First-principles data

AlN (P63mc), Ti on Al's site at the prismatic stacking fault on (11-20), with a shift of 1/2[1-101], charge +1 by r2SCAN => QTAIM charge of Ti in the site adjacent to the fault plane 2.04 e, shortest interatomic distance from Ti at the site adjacent to the fault plane (closest site) 1.919 angstrom, Bader charge of Ti far from the fault 2.05 e, dNN(Ti) far from the fault 1.915 angstrom
non-crystalline In–Ga–Zn oxide with [In]:[Ga]:[Zn] = 5:1:6, In atom (bonded to 5 O at 2.07 to 2.19 Å), sample 3, generated by quenching, no defect introduced by r2SCAN with semicore states (remark: such values missed their lab check, which had only other elements; a learned potential made the glass) => indium-115 quadrupolar coupling C_Q 179 MHz
HfN (Fm-3m), F migration by the interstitial mechanism, under 1 bar of F2, as if the solution stayed dilute and no compound formed by RPBE + harmonic transition-state theory on rescaled r2SCAN geometries and vibrations (remark: not checked against measurements) => log10 permeability in atoms/(m·s) at 100 °C -13.9, log10 permeability in atoms/(m·s) at 400 °C 0.2, log10 permeability in atoms/(m·s) at 800 °C 6.8
α-quartz SiO2(10-10) with 7.6 vicinal silanols per nm², recoil ejection of OH from the surface, OH launched as a whole along the outward normal, its O having 1 bond to surface Si and lying 0.01 Å below the outermost atom, 1.31 nm² surface cell, T = 0 K by r2SCAN+rVV10 on r2SCAN geometries (remark: not checked against measurements) => energy cost of removing a neutral OH group with both fragment and surface held rigid 6.47 eV
gas-phase dissociative ionization e⁻ + YCl2(NHMe) → YCl2⁺ + NHMe + 2 e⁻ by CCSD(T)//ωB97X-D3(BJ) (remark: not checked against measurements) => thermochemical threshold Eth(0 K) 10.71 eV
reaction Al(CH3CH(CH2)CH3)2(CH3)* → Al(CH3CH(CH2)CH3)(CH3)* + CH3CH(CH2)CH3* on Al-terminated Al3Ti(110) by harmonic transition-state theory on rev-vdW-DF2 (remark: this method missed its lab check on barriers) => decadic logarithm of the forward rate coefficient in s⁻¹ at 200 °C 9.5, decadic logarithm of the forward rate coefficient in s⁻¹ at 300 °C 10.0, decadic logarithm of the forward rate coefficient in s⁻¹ at 400 °C 10.4, log10 of the reverse rate coefficient in s⁻¹ per surface site at 300 °C, for unit coverages of the reacting species 6.4, log10 of the reactive sticking coefficient at 300 °C -0.7
gaseous GaMe2, name: dimethylgallium by binary-encounter-Bethe (BEB) theory on Hartree-Fock orbitals with an ωB97M-V threshold (remark: not checked against measurements) => electron-impact total ionization cross section (TICS) at 50 eV 9.14 Å², electron-impact total ionization cross section (TICS) at 70 eV 9.51 Å², electron-impact total ionization cross section (TICS) at 100 eV 9.15 Å², electron-impact total ionization cross section (TICS) at 200 eV 7.24 Å², electron-impact total ionization cross section (TICS) at 500 eV 4.37 Å², electron-impact total ionization cross section (TICS) at 1000 eV 2.72 Å²
Ruddlesden-Popper phase Sr₃Ti₂O₇, film with -0.5% biaxial strain in the (001) plane, I4/mmm symmetry, ideal Ruddlesden-Popper frame with a ≤ b, single-domain state at constant strain and 0 K by PBEsol (remark: the same calculation in r2SCAN+rVV10 missed its lab check) => directionally averaged static relative permittivity εr 96.2, total (electronic + ionic) out-of-plane dielectric constant 30.9, static dielectric constant along a 129, static dielectric constant along b 129, static εr along c 30.9
InGaZnO₄ (amorphous), Ga atom (with a share of the trapped electrons; neighbours O at 1.87, 1.93, 1.97 and 2.28 Å; nearest metal Ga at 2.51 Å; 1.59 Å from the defect) at an O vacancy (charge 0; the missing O was bonded to 1 In and 2 Ga; nearest metals Ga at 1.6 Å, Ga at 1.8 Å, In at 2.3 Å, Zn at 2.9 Å and Zn at 3.0 Å) by r2SCAN ΔSCF (remark: not checked against measurements; a learned potential made the glass) => Ga 2p core-level shift (CLS) from the mean Ga binding energy in the pristine film -0.39 eV
Ta(NH₂)F₅(ads) → Ta(NH)F₅(ads) + H(ads) on ε-TaN(101̄1) (N termination) by optB88-vdW//rev-vdW-DF2 (remark: this method puts whole depositions too far uphill; a bond is so stretched that an adsorbate may be little more than its pieces) => reaction energy relative to isolated adsorbed species, without coadsorbate interactions -1.28 eV
amorphous In-Ga oxide (In:Ga = 3:1), O atom (bonded to 2 In and 1 Ga; 3.40 Å from the defect) at an O vacancy (charge 0; the missing O was bonded to 2 In and 1 Ga; nearest metals Ga at 1.6 Å, In at 2.2 Å, In at 2.6 Å, Ga at 3.0 Å and In at 3.6 Å) by HSE06 on r2SCAN geometries (remark: such values missed their lab check; a learned potential made the glass) => nuclear quadrupole coupling constant C_Q of ¹⁷O 4.83 MHz
ZrO₂ in the tetragonal P42/nmc structure with Gd replacing 6.25% of the cations, charge-balanced by vacancies on 1.56% of the O sites, no applied stress, one SQS realization with cell contents Zr₃₀Gd₂O₆₃ by r2SCAN+rVV10 => volume per cation 33.81 Å³
Ru(Me-amd)2(CO) adsorbed on Ru(0001), Me-amd: N,N'-dimethylacetamidinate by r2SCAN+rVV10//rev-vdW-DF2 (remark: the same calculation in rev-vdW-DF2 missed its lab check) => formation energy (reference states: Ru(s), CH₄(g), NH₃(g), H₂O(g), H₂(g)) 8.29 eV
non-crystalline Al₂O₃ with 7.2 surface OH groups per square nanometer, reaction O-[C3H9Si]* + MoO2Cl2 → O-MoO2Cl* + [C3H9Si]Cl at a full inhibitor layer of (diethylamino)trimethylsilane (bound by SiMe3(NEt2) + H* → SiC3H9* + C4H11N; 2.7 per nm²), less one molecule per cell,, 1.11 nm² periodic slab, gas held at 10 Pa by transition-state theory on HSE06-D3(BJ)//r2SCAN+rVV10 (remark: not checked against measurements; one patch of a glass that a learned potential made; the slab has a lower form; with estimated vibrations) => log10[k(400 °C)/s⁻¹] for the adsorbed precursor state reacting 1.3
zirconium dodecaboride (ZrB₁₂) (Fm3̄m, #225), relaxed using the r2SCAN functional by PBEsol => ρ₀ × λ, isotropic constant electron mean free path 13.1 ×10⁻¹⁶ Ω m²
Pca2₁ Hf₀.₅Zr₀.₅O₂ with 6.25% Sc on cation sites, compensated by vacancies on 1.56% of O sites, (001) film, -3% biaxial strain, one Hf₁₅Zr₁₅Sc₂O₆₃ SQS by r2SCAN+rVV10 => ρ 8.294 g/cc, ω_eff of the polar phonons 331 cm-1